Computed values

We ran HSE06 on r²SCAN geometries on an O atom (neighbours Ga at 1.88 Å (which has 4 O), In at 2.07 Å (5 O), In at 2.12 Å (5 O); 2.76 Å from the defect) at an O vacancy holding one H (charge +1; as H on metal; the missing O was bonded to 2 Ga and 1 Zn; nearest metals Zn at 2.0 Å, Ga at 2.5 Å, Ga at 3.3 Å, In at 3.6 Å and In at 3.7 Å) in InGaZnO4 in a low-density amorphous state at 4.75 g/cm³ (remark: such values missed their lab check; a learned potential made the glass; includes a lasting rearrangement of the glass) and found that its ¹⁷O quadrupolar coupling constant C_Q is 5.70 MHz and its EFG asymmetry parameter η is 0.44.